Computed values

## α-Al2O3 (R-3c), Ca on Al's site, charge +1, spin 1, about C1 symmetry, nucleus: Al with 6 O at 1.85 to 1.97 Å, 1.87 Å from the atom with the most spin
r2SCAN on HSE06 geometries results
remark: the isotropic part lacks core polarization
a_iso(²⁷Al): -5.79 MHz
b(²⁷Al) = (A∥ − A_iso)/2: 0.31 MHz

## wurtzite aluminium nitride (P6₃mc), (Zr_Al–Zr_Al) defect complex, charge +1, spin 1/2, about Cs symmetry, nucleus: Al with 4 N at 1.86 to 1.91 Å, 3.11 Å from the atom with the most spin
HSE06 hybrid DFT results
remark: the isotropic part lacks core polarization
a_iso(²⁷Al): -5.68 MHz
b(²⁷Al) = (A∥ − A_iso)/2: 2.96 MHz